DFT results

With HSE06 ΔSCF on r2SCAN+rVV10 geometries, we obtain for a surface Hf atom (bonded to 5 O, and to Cl of the adsorbate; 1.2 Å below the adsorbate-free surface's top heavy atom; one of 2 alike) beside reacted AlCl3 (split into AlCl2 (on Hf and O) and Cl (on Hf)) on bare, unpassivated (001) surface of the monoclinic polymorph of HfO₂ (surface coverage 0.95 nm⁻²) (remark: its lab check passed, but had no case like this; the surface is metastable, as it has a lower form; its calibration, in a metal, may not carry over; other products may be lower; less sure for a transition metal in a compound) a Hf 4f7/2 BE (vs. E_vac of the adsorbate-free surface, one-point calibration to experiment) of 22.20 eV.